DFT results

| Compound | Space group | System | Method | Remark | Result | expt. |
|---|---|---|---|---|---|---|
| Sb2Se3 | Pnma | sheet, 2 layers | PBE+D3(BJ) | - | CBM depth below vacuum 4.2 eV | Sb2Se3 (Pnma): electron affinity 4.15 eV |
| B1 SSc(1 1 0) surface | - | t_film = 5.5 Å | DFT (LDA) | doubtful: it includes the strain energy of another functional's geometry | E_surf 1.3 J m-2 | - |
| MgO | Fm-3m, no. 225 | P_O, 1 of 16 replaced | DFT-PBE | - | net μ_spin per cell 1 μ_B; highest spin magnetic moment among all atomic sites 0.316 μ_B | - |
| AgBiK2 | Cmcm, no. 63 | - | DFT (LDA) | - | CBM effective mass 0.21 m₀ | - |
| B12C2Ge | Cm, no. 8 | - | MACE-MPA-0 (machine-learned potential) | - | Debye temperature ΘD from the average sound velocity 1062 K | - |
| ordered WS1.25Se0.75 | Cm, no. 8 | neutral V_W (site 1 of 4), 24-atom supercell, referenced to the pure elements | DFT (r2SCAN) | doubtful: it includes the strain energy of another functional's geometry | formation energy E_f 5.5 eV | - |
| HfZr2Se6 | P-3m1 | - | PBE+D3(BJ) | - | unit cell dimension a 3.732 Å; unit-cell edge length c 18.15 Å | - |
| SiC | Iba2 | - | HSE03 | - | calculated Eg 1.3 eV | SiC (4H, P63mc): band gap 3.26 eV (indirect) |